Calculated properties

At the LAK on r²SCAN geometries level, S-doped GaAlAs2 (P-4m2, 3.12% of As sites substituted, 6.8×10²⁰ cm⁻³) (ordered alloy, periodic dopants in charge state q = 0, undoped lattice parameters from r2SCAN, w/o SOC) (remark: not checked against measurements) shows a conduction band energy at the Γ point with respect to the CBM in the pristine host of 0.143 eV, a shift of the Γ-point conduction band valley relative to E_C after doping of -0.030 eV, a height of the conduction valley at 0.94 of the Γ-to-M distance above the conduction band minimum in the pristine host of 0.248 eV and a Δ energy of the conduction valley 0.94 of the way from Γ to M above the CBM, doped vs. undoped of 0.037 eV.